{"formula": "clean m-HfO2(001)", "case": "F atom (bonded to 2 Hf of the surface) of reacted WF6 (split into F5OW (with O from the slab, on Hf) and F (on Hf)), at a coverage of 0.95/nm²", "xc": "r2SCAN+rVV10", "remark": "the surface is metastable, as it has a lower form; other products may be lower", "shortest adsorbate–surface F–Hf distance [Å]": 2.08, "longest F–Hf(surf) bond length [Å]": 2.16, "z − z(top heavy atom of the adsorbate-free surface) [Å]": 0.1}